crystal	symmetry	case	method	remark	result
polar Pca2₁ HfO<sub>2</sub> with cation-site fractions of 12.5% Sc and 12.5% Nb	-	stress-free, one quasi-random Hf24Sc4Nb4O64 cell	r²SCAN+rVV10	-	effective coordination number of Sc 6.6; mean bond length of Sc 2.151 Å; effective coordination number of Hf 6.8; mean bond length of Hf 2.127 Å; effective coordination number of Nb 6.5; mean bond length of Nb 2.040 Å
the gas-phase dissociative electron attachment e⁻ + Al(vinyl)Cl2 → AlCl2 + C2H3⁻	-	-	PBE0-D3(BJ)//ωB97X-D3(BJ)	not checked against measurements	thermochemical threshold energy at 0 K 3.24 eV
loss of F⁻ from SiH<sub>2</sub>FBr on gas-phase electron attachment to leave neutral SiH<sub>2</sub>Br	-	-	CCSD(T)//ωB97X-D3(BJ)	not checked against measurements	thermochemical threshold energy at 0 K 3.20 eV
SiO<sub>2</sub>(101) (α-cristobalite, single SiOH: 4.9 nm⁻²)	-	Si atom (in a molecule with no bond to the surface; bonded to 3 O and C) of intact adsorbed SiPh(OMe)3, coverage 0.61 per nm²	r²SCAN on r²SCAN+rVV10 geometries	-	Bader charge of Si (ground state) 3.10 e; Bader charge of Si (with the core hole, counting its charge) 2.96 e; adsorbate's gain of Bader electrons with the core hole (which overstates the charge transfer) 0.06
Ir(111), with a quarter layer of O in fcc hollows (2×2)	-	C atom (in C2H5; bonded to 3 H and C) of reacted ZnEt2 (split into C2H5Zn (on Ir) and C2H5 (on Ir)), coverage 0.98 per nm²	r²SCAN ΔSCF on r²SCAN+rVV10 geometries	its lab check passed, but had no case like this; other products may be lower	core-level C 1s binding energy (from the Fermi level, calibrated to one measured line) 283.30 eV
bare RuAl(110)	-	C atom (bonded to 3 H and N; one of 6 alike) of intact adsorbed HfCp(NMe2)3, coverage 1.00 per nm²	RPBE ΔSCF on r²SCAN+rVV10 geometries	not checked against measurements; partly dissociated, with a bond stretched by over 18%; at best metastable, as a reacted form is lower	core-level C 1s binding-energy shift (relative to C bonded to 3 H and N in gaseous HfCp(NMe2)3, after adding the adsorbate-free surface's work function) -0.64 eV
Ti	P6<sub>3</sub>/mmc, hexagonal	P substituting for Ti at the I2 intrinsic stacking fault on (0001)	r2SCAN	-	magnetic moment of P (on the site nearest the fault plane) 0.00 μB
interstitial H in amorphous Ga-Zn oxide (Ga:Zn = 1:1)	-	162-atom sample no. 4, Fermi level at the conduction band minimum, against ½H2	DD-PBE0	a learned potential made the glass; the activation energy is too high, to judge by measurements	lowest formation energy plus long-range migration barrier (charge +1) 1.47 eV
GeH<sub>4</sub>/(2×2)-O/Ru(0001) with a quarter monolayer of hcp-site O	-	coverage 0.99 per nm², reacted: split into GeH3 (on Ru) and H (on Ru), 1 Ge-H bond opened	vdW-DF2	-	shortest bond from adsorbate Ge to surface Ru 2.57 Å
freestanding (-111)-oriented monoclinic Hf<sub>0.5</sub>Zr<sub>0.5</sub>O<sub>2</sub> (P21/c) thin film with a thickness of 6 cation layers	-	Hf and Zr in alternate planes, bare, doped with 1 Sr for Hf and 1 O vacancy per 44 Å² cell, dopants in the second cation layer	LDA on r²SCAN+rVV10 geometries	the same calculation in r2SCAN+rVV10 missed its lab check; includes a move of the O vacancy to the surface	segregation energy from the film's middle (negative if favorable) -0.926 eV per Sr
bare TiN(100) vs. amorphous SiO<sub>2</sub> (4.1 OH nm⁻²)	-	initial uptake of (2,4-dimethylpentadienyl)(ethylcyclopentadienyl)ruthenium after the inhibitor 3-hexyne (100 Pa; a full layer wherever it stays), precursor at 10 Pa	transition-state theory on optB88-vdW//r²SCAN+rVV10 (no better than guessing on published processes)	r2SCAN+rVV10 missed its lab check on sticking probabilities; first steps on ideal surfaces, not a film's selectivity; one patch of a glass that a learned potential made; the slab has a lower form; this approach missed its lab check on selectivity; uptake on SiO2 is rough; uptake on TiN(100) is rough	log10 of the uptake rate on TiN(100) over that on SiO2 (250 °C) -40.8; log10 of the uptake rate on TiN(100) over that on SiO2 (350 °C) -35.3
diamond cubic Si	-	complex formed by a F interstitial defect and a F interstitial defect, charge 0, atom: F with 2 Si at 1.74 to 2.13 Å and 1 F at 2.19 Å, part of the defect	HSE06 ΔSCF on r²SCAN geometries	such values missed their lab check, which had only other elements; one k-point can split like atoms by about 0.3 eV	core-level F 1s binding-energy shift (relative to interstitial F at charge +1) -2.22 eV
am-InGaZnO<sub>4</sub>	-	Zn atom (bonded to 5 O; 3.04 Å from the defect) at an O vacancy holding one H (charge +1; as H on metal; the missing O was bonded to 2 In and 1 Zn; nearest metals In at 2.1 Å, In at 2.1 Å, Zn at 2.3 Å, Ga at 2.9 Å and Zn at 3.1 Å)	r2SCAN	not checked against measurements; a learned potential made the glass; the structure isn't a minimum in HSE06; without the cell's charged background, about 0.2 eV higher per unit of positive charge; with the core hole its sign may differ	initial-state Zn 1s binding-energy shift (relative to its element's mean in the defect-free film) -0.05 eV; initial-state Zn 1s binding-energy shift (relative to the same atom without the defect) 0.19 eV
As substituting for Si at the coincidence interface of B20 CoSi(001) with Ta-terminated WC-type TaN(0001)	-	substituting on the most compressed Si site, one solute atom per 1.54 nm², matched at 8:21 surface cells, rotated by 0°, TaN strained by -0.5% and -1.5%	r2SCAN	not checked against measurements; an idealized interface, with no sites tried inside the TaN; the host has moments that may be an artifact; the interface was relaxed in a higher electronic state	segregation energy from a substitutional site in bulk CoSi (negative if bound) -0.10 eV
bilayer PtS<sub>2</sub> (antiparallel, AbC AcB stacking)	-	sites lettered from the bottom, anions in capitals	optB86b-vdW	not checked against measurements	electrostatic potential step (vacuum above minus below) 102.6 mV; interlayer shear mode of rigid layers 20.1 cm-1; interlayer breathing mode of rigid layers 30.1 cm-1; mean electrostatic potential at the upper layer's atoms minus the lower's 95.2 mV
an extra Na atom in amorphous Ta2O5	-	Fermi level at mid-gap	r²SCAN+rVV10 on r²SCAN geometries	not checked against measurements; a learned potential made the glass	most stable charge state 1 e
Pt<sub>3</sub>NaB	P6/mmm, hexagonal	r2SCAN structure	LAK	-	mean Fermi velocity 8.15 ×10⁵ m/s
gaseous HfCp2H	-	name: bis(cyclopentadienyl)hydridohafnium	ωB97M-V without VV10//ωB97X-D3(BJ)	-	dipole moment 1.93 D
N solute diffusion in the bcc Mo lattice	-	-	RPBE	the same calculation in r2SCAN missed its lab check	energy of the substitutional N above the most stable state of N there 0.87 eV; energy of the interstitial N above the most stable state of N there 0.00 eV
bare MgO (100) substrate	-	F atom (bonded to 4 Mg of the surface) of reacted F2 (split into 2 × F (on Mg)), coverage 0.71 per nm²	PBEsol ΔSCF on r²SCAN+rVV10 geometries	not checked against measurements; other products may be lower	core-level F 1s binding-energy shift (relative to F bonded to F in gaseous F2) -7.04 eV
gaseous SiFBrI	-	name: bromofluoroiodosilyl radical	B2GP-PLYP-D3(BJ)//ωB97X-D3(BJ)	-	adiabatic ionization energy 7.68 eV
graphene-supported Ti_4 cluster	-	unreacted with the surface	rev-vdW-DF2	the same calculation in r2SCAN+rVV10 missed its lab check	energy of the heaped or upright form less the flat-lying form -0.54 eV
gaseous GaMe(NH2)2	-	name: diamido(methyl)gallium	B2GP-PLYP-D3(BJ)//ωB97X-D3(BJ)	not checked against measurements; the ion is at best metastable	adiabatic electron affinity -0.37 eV; anion vertical detachment energy 0.28 eV
amorphous Si<sub>3</sub>N<sub>4</sub> bearing 4.3 NH<sub>2</sub> groups and 4.3 NH groups per square nanometer	-	F atom (bonded to Si of the surface; accepting an H bond from F) of reacted NF3 (split into N2 (with N from the slab, with no bond to the surface), 2 × F (on Si) and HF (with H from the slab, with no bond to the surface)), coverage 0.86 per nm²	PBEsol ΔSCF on r²SCAN+rVV10 geometries	its lab check passed, but had no case like this; one small patch, and a learned potential made the glass; the surface is metastable, as it has a lower form; other products may be lower	core-level F 1s binding energy (from the vacuum level of the adsorbate-free surface, calibrated to one measured line) 689.14 eV
gas-phase dissociative ionization e⁻ + AsMe2(NCO) → AsMe2⁺ + NCO + 2 e⁻	-	-	PBE0-D3(BJ)//ωB97X-D3(BJ)	not checked against measurements	thermochemical threshold energy at 0 K 11.34 eV
single Cu interstitial in borosilicate glass containing four B per 15 Si atoms	-	charge +1, mean over cells	RPA on r²SCAN's orbitals	not checked against measurements; the glass is a bond-switching model; from 1 of 2 cells	change from r2SCAN in the barrier to migrate 10 Å from its lowest site 0.03 eV
aqueous oxidation of the Si-Si bond of SiH2(SiH3)-SiH3 (a cluster model of silicon) by H2O2 with F⁻	-	3 further explicit waters, etchant at 1 mol/L, its parts already together, multistep oxidation	LC-ωPBE-D3(BJ)/SMD//B3LYP-D4	this method missed its lab check	Gibbs energy of the reactant complex relative to the separated reactants (25 °C) 22.1 kJ/mol; Gibbs energy of the first transition state relative to the separated reactants (Si-O forms and 2 H transfers, 25 °C) 81.2 kJ/mol; Gibbs energy of the intermediate relative to the separated reactants (with the bond whole, 25 °C) 81.3 kJ/mol; Gibbs energy of the second transition state relative to the separated reactants (Si-O forms, Si-Si breaks, O-O breaks and 4 H transfers, 25 °C) 129.8 kJ/mol; Gibbs energy of the product complex relative to the separated reactants (25 °C) -464.0 kJ/mol
reaction Ni(tmeda)Cl2* → Ni(CH3N(CH3)CH2CHN(CH3)CH3)Cl2* + H* on Si-terminated NiSi2(111)	-	tmeda: tetramethylethylenediamine	r²SCAN+rVV10//rev-vdW-DF2	this method puts whole depositions too far uphill; may be bound too weakly, as this method favours another spin	reaction energy (each species adsorbed separately) 0.55 eV
gas-phase dissociative ionization e⁻ + IrCp(SMe2) → Ir(SMe2)⁺ + Cp + 2 e⁻	-	-	ωB97M-V//ωB97X-D3(BJ)	not checked against measurements; a ground state's spin is unsure	thermochemical threshold energy at 0 K 10.12 eV
RuSi(110) (CsCl prototype, Ru/Si termination) with Ta on one Si site 2.1 Å deep	-	-	r²SCAN+rVV10 on rescaled rev-vdW-DF2 geometries	the same calculation in rev-vdW-DF2 missed its lab check on pure metals	substitution energy (Ta taken from solid Ta, Si returned to solid Si) 0.07 eV; segregation energy (from the like site 4.2 Å deep, negative if this site is favored) -0.36 eV
zb-AlN:Ca,Ta with Ca on 25% and Ta on 12.5% of cation sites	-	stress-free, one quasi-random Al30Ca12Ta6N48 cell	r²SCAN+rVV10	not checked against measurements	energy relative to the wurtzite phase 52.9 meV per formula unit
tetragonal (P42/nmc) ZrO2 with Al on 6.25% of the cation sites and compensating vacancies on 1.56% of the O sites	-	clamped to the polar phase's (001) plane at 0% biaxial strain, in its own lowest orientation, one quasi-random Zr30Al2O63 cell	r²SCAN+rVV10	this method missed its lab check	energy relative to the polar Pca21 film -0.5 meV per formula unit